According to rVV10, a sheet of InSb2Se (two layers, turned 180°, Sb over Se) (remark: doubtful) has a workfunction of 5.34 eV. According to optPBE-vdW, a sheet of InSb2Te4 (two layers, parallel, Te over Te) has a workfunction of 4.91 eV.